First-principles data

HgAs2S4 [C2], reaction: uptake_O2 by the RPA on a reaction (on r2SCAN's orbitals) → exothermicity of O2 uptake (RPA) 4.04 eV per molecule
BaBi3Te3IF4 [P3m1] by r2SCAN+rVV10 → formation energy from the elements -1.61 eV per atom
(101) TiMoCo2Si2 surface [I-42d], no spin by r2SCAN+rVV10 → surface energy 3.16 J/m2
ThAgSbO [P4/nmm], (103) surface by r2SCAN → workfunction 3.48 eV
Hf3O4 [I-4m2] by r2SCAN → net magnetization 0.00 μB/atom
Sn2WO4 [P21/c] by r2SCAN+rVV10 → V/N 15.2 A^3/atom
PbNi2TiO6 [R3] by r2SCAN+U → net magnetization 0.00 μB/atom
PbCl2-type CaF2 by r2SCAN → bulk elastic modulus 85 GPa [observed: bulk modulus = 74 GPa (α-PbCl2 type, high-pressure phase, extrapolated to zero pressure)]
CuFeO2 [R3c], transition: either by HSE06 fit to orders → Weiss temperature θ from exchange constants fitted to HSE06 spin-configuration energies -972 K
ZnNiFe4O8 [F-43m] by r2SCAN+U → V/N 10.8 A^3/atom
Ca2SnS4 [P-4] by r2SCAN+rVV10 → shear modulus of elasticity 21 GPa, tensile modulus 54 GPa
Sc2WTe5 [P-1] by r2SCAN+rVV10 → ρ 6.61 g cm⁻³, energy above the convex hull of competing phases 41 meV atom⁻¹, atomization energy per atom 4.57 eV per atom, electronic DOS g(EF) 0.19 per eV per atom
V7O13 [P-1] by r2SCAN → bulk elastic modulus 204 GPa
TiTaF7 [C2221] by r2SCAN+U+rVV10 (remark: the magnetic order is undecided) → site magnetic moment (max.) 1.25 μ_B, Js 0.19 T, magnetic energy difference ΔE = E_other − EFM (lowest-energy other order) 0.0 meV per magnetic atom
Ba2GaO3 [P21] by the learned potential PET-MAD, at its own relaxed structure and not DFT's → V0 (MLIP-relaxed structure) 19.08 A^3/atom, formation energy from a machine learning potential at its own optimized geometries -2.495 eV per atom, ΔE_MLIP vs. competing phases (all phases MLIP-relaxed) 77 meV atom⁻¹
LaAuRuO4 [Pmc21] by r2SCAN+U → site magnetic moment (max.) 1.07 μ_B, Js 0.00 T, magnetic energy difference ΔE = E_other − EFM (lowest-energy other order) -138 meV per magnetic atom
Nd2MnTiO6 [P21/c] by HSE06 (remark: 4f levels left out) → calculated band gap 3.02 eV
Nb5Fe3 [I4/mcm] by r2SCAN → net magnetization 0.16 μB/atom
NaV(SO4)F2 [P21/c], element: Na by PBEsol+U+V (each end's U and V by linear response) → average voltage for full Na extraction (PBEsol+U+V) 4.55 V
FeTaO4 [P2/c] by r2SCAN+U+rVV10 → formation energy from the elements -2.59 eV per atom
MnAlN2 [I-42d] by r2SCAN → bulk elastic modulus 181 GPa
(110) Y2Be2ZrO7 surface [C2/c] by r2SCAN → ionization potential (IP) 5.88 eV
ordered NiSb0.5P0.5 [P-3m1] by r2SCAN+rVV10 → ρ 7.24 g cm⁻³, energy above the convex hull of competing phases 96 meV atom⁻¹, atomization energy per atom 4.35 eV per atom, electronic DOS g(EF) 0.41 per eV per atom
Mg2Fe13V8O32 [C2/m] by r2SCAN → V/N 10.6 A^3/atom